Calculated properties

* Dy$_3$GaO$_6$ in Cmc2$_1$: r²SCAN formation energy from the elements -3.5 eV atom⁻¹
* Sc$_2$SbTe in P6$_3$/mmc: r2SCAN+rVV10 E$_{surf}$ for the lowest-energy termination of the most easily formed face 0.88 J/m2, work function ϕ of the energetically favoured termination of the easiest-to-form crystal face 3.93 eV
* Cu$_2$Al$_2$TeSe$_3$ in C2: r2SCANh net spin moment 0.0 Bohr magnetons per atom
* TiTaRe2 in Fm-3m, neutral Re vacancy, Re-rich: r²SCAN formation energy E$_f$ 3.5 eV
* YAuAl in Pnma: r²SCAN formation energy from the elements -0.9 eV atom⁻¹
* MgNiIn$_4$ (211) in I4/mcm, spin-unpolarized: r²SCAN surface formation energy 0.7 J/m2
* Co$_{23}$Rh$_{24}$PtAs$_{24}$ in Pm: r²SCAN (remark: the magnetic order is undecided) largest local moment 0.97 μ_B, μ_0M_s 0.24 T, magnitude of the spin polarisation of the Fermi-level density of states 50 %, ferromagnetic stabilization energy relative to the lowest competing magnetic order 3 meV per magnetic atom
* AgZnInTe$_3$ in Cm: G0W0 with spin-orbit coupling calculated VBM–CBM gap 1.0 eV
* Mg$_2$Al$_2$Se$_3$S$_2$ in P$\bar{3}$m1: r2SCAN+rVV10 modulus of rigidity (G) 24 GPa, elastic modulus 60 GPa
* Ta2N in P-31m: r²SCAN bulk modulus 302 GPa [measured: Ta2N (phase not stated): bulk modulus 360 GPa]
* Nb$_2$Se in P4/nmm: r2SCAN+rVV10 formation energy from the elements -0.6 eV atom⁻¹
* Ba$_5$In$_2$O$_2$ in C2/m: r2SCAN+rVV10 net spin moment 0.0 Bohr magnetons per atom
* wurtzite AlN in P63mc, Pd on Al's site: r2SCAN, against HSE06's band edges E$_C$ − E$_D$ 4.15 eV, acceptor energy level E$_A$ measured from the top of the valence band 2.80 eV, depth of the deepest CTL from the closest band edge 2.80 eV
* Mg8AuBe7Si16P32 in I-4: r²SCAN formation energy from the elements -0.4 eV atom⁻¹
* Co$_8$AlO$_4$(PO$_4$)$_3$F$_4$ in P1: r2SCAN+U bulk modulus 132 GPa
* ErO6Pr3 in No. 206: HSE (remark: 4f levels left out) calculated VBM–CBM gap 4.7 eV